Calculated properties

SrLaSe2 [R-3m] by r²SCAN+rVV10 → E_form -2.28 eV/atom
TiMoFe4 [F-43m] by r²SCAN + spin-orbit coupling → orbital moment of Ti for a-axis magnetisation -0.007 Bohr magnetons, orbital moment of Mo for a-axis magnetisation -0.035 Bohr magnetons, orbital moment of Fe for a-axis magnetisation 0.034 Bohr magnetons
La2Pt5Al3 [Ibam] by r2SCAN meta-GGA → average La Bader charge 1.66 e, average Pt Bader charge -1.81 e, average Al Bader charge 1.91 e
Y5AgAl4 [P4/mmm] by r2SCAN meta-GGA → interband part of Im ε(ω) at a photon energy of 3 eV 14, interband part of Im ε(ω) at a photon energy of 5 eV 4.3